Computed values

[r2SCAN+rVV10] TiP₂S₆ [Fdd2, orthorhombic]: crystal density = 2.24 g/cc, energy above the convex hull of competing phases = -35 meV atom⁻¹, cohesive energy = 4.07 eV/atom
[DFT (r2SCAN)] Ga₂Cu₃Sr [Cmcm, orthorhombic]: crystal density = 6.59 g/cc, energy above the convex hull of competing phases = 43 meV atom⁻¹, cohesive energy = 3.45 eV/atom, electronic density of states at the Fermi level N(E_F) = 0.42 per eV per atom
[r2SCAN+D4] C₁₃H₉N₅Cl₂ [P1̄, triclinic]: crystal density = 1.60 g/cc, energy above the convex hull of competing phases = 359 meV atom⁻¹
[DFT (r2SCAN)] Hf₃ScN₄ [R3̄m, rhombohedral]: crystal density = 11.46 g/cc, cohesive energy = 7.28 eV/atom, electronic density of states at the Fermi level N(E_F) = 0.264 per eV per atom
[DFT (r2SCAN)] Ba5Mn5O14 [Ama2]: crystal density = 6.03 g/cc, energy above the convex hull of competing phases = -1 meV atom⁻¹, cohesive energy = 5.37 eV/atom
[DFT-PBEsol] Tl2SnSb2Se6 [P-31m]: crystal density = 6.53 g/cc, energy above the convex hull of competing phases = 32 meV atom⁻¹, electronic density of states at the Fermi level N(E_F) = 0.20 per eV per atom
[DFT (r2SCAN)] Al₄Hf₃C₆ [R3̄m, rhombohedral]: crystal density = 7.68 g/cc, energy above the convex hull of competing phases = 20 meV atom⁻¹, cohesive energy = 6.70 eV/atom, electronic density of states at the Fermi level N(E_F) = 0.14 per eV per atom
[DFT (r2SCAN)] LiNiSn [P63/mmc]: crystal density = 6.74 g/cc, energy above the convex hull of competing phases = 24 meV atom⁻¹, cohesive energy = 3.46 eV/atom, electronic density of states at the Fermi level N(E_F) = 0.36 per eV per atom
[DFT (r2SCAN)] Mg₂GeO₄ [P3̄m1, trigonal]: crystal density = 4.00 g/cc, energy above the convex hull of competing phases = 72 meV atom⁻¹, cohesive energy = 5.16 eV/atom [measured: Mg2GeO4 (olivine, Pnma): density 4.029 g/cm³ (single crystal, 298 K)]
[DFT (r2SCAN)] CoCu₂Sr₂O₂Se₂ [I4/mmm, tetragonal]: crystal density = 6.13 g/cc, energy above the convex hull of competing phases = 36 meV atom⁻¹, cohesive energy = 4.50 eV/atom
[r2SCAN+rVV10] PbCaSe₂ [P4/mmm, tetragonal]: crystal density = 6.09 g/cc, energy above the convex hull of competing phases = 16 meV atom⁻¹, cohesive energy = 4.17 eV/atom
[DFT (r2SCAN)] CuLi₃B₃O₇ [P1̄, triclinic]: crystal density = 2.81 g/cc, energy above the convex hull of competing phases = 30 meV atom⁻¹, cohesive energy = 5.64 eV/atom
[DFT (r2SCAN)] In₃PdNa₃O₈ [R3̄m, rhombohedral]: crystal density = 5.59 g/cc, energy above the convex hull of competing phases = -2 meV atom⁻¹, cohesive energy = 4.11 eV/atom
[DFT (r2SCAN)] Be₂MgTe₃ [Cmc2₁, orthorhombic]: crystal density = 4.53 g/cc, energy above the convex hull of competing phases = 34 meV atom⁻¹, cohesive energy = 3.32 eV/atom
[DFT (r2SCAN)] Al5Sb3Te3 [Pmm2]: crystal density = 4.29 g/cc, energy above the convex hull of competing phases = 11 meV atom⁻¹, cohesive energy = 3.34 eV/atom
[DFT (r2SCAN)] Cu₅Zr [F4̄3m, cubic]: crystal density = 8.52 g/cc, energy above the convex hull of competing phases = 1 meV atom⁻¹, electronic density of states at the Fermi level N(E_F) = 0.63 per eV per atom
[r2SCAN+rVV10] Mg₂Na₂KH₇ [I4/mmm, tetragonal]: crystal density = 1.57 g/cc, energy above the convex hull of competing phases = 14 meV atom⁻¹, cohesive energy = 2.26 eV/atom
[DFT (r2SCAN)] CaCu5-type Ni₅Y: crystal density = 7.99 g/cc, energy above the convex hull of competing phases = -29 meV atom⁻¹, cohesive energy = 4.86 eV/atom, electronic density of states at the Fermi level N(E_F) = 0.72 per eV per atom [measured: density 7.76 g/cm³ (CaCu5 type, X-ray density from lattice constants)]
[DFT (r2SCAN)] La₃Ca₅Se₈ [R3̄m, rhombohedral]: crystal density = 4.81 g/cc, energy above the convex hull of competing phases = 49 meV atom⁻¹, cohesive energy = 4.90 eV/atom, electronic density of states at the Fermi level N(E_F) = 0.37 per eV per atom
[DFT (r2SCAN)] CaPdBi [Pnma]: crystal density = 8.14 g/cc, energy above the convex hull of competing phases = -55 meV atom⁻¹, cohesive energy = 3.64 eV/atom, electronic density of states at the Fermi level N(E_F) = 0.49 per eV per atom
[r2SCAN+rVV10] Cd2SnGeP4 [I-4]: crystal density = 4.73 g/cc, energy above the convex hull of competing phases = 4 meV atom⁻¹, cohesive energy = 3.20 eV/atom
[r2SCAN+rVV10] TlSeS [C2/c, monoclinic]: crystal density = 6.31 g/cc, energy above the convex hull of competing phases = 55 meV atom⁻¹, cohesive energy = 2.88 eV/atom
[DFT (r2SCAN)] AlAuTi [P6₃/mmc, hexagonal]: crystal density = 9.19 g/cc, energy above the convex hull of competing phases = -33 meV atom⁻¹, cohesive energy = 4.46 eV/atom, electronic density of states at the Fermi level N(E_F) = 0.57 per eV per atom
[DFT (r2SCAN)] CrV₈ [I4/mmm, tetragonal]: crystal density = 6.45 g/cc, cohesive energy = 4.53 eV/atom, electronic density of states at the Fermi level N(E_F) = 1.27 per eV per atom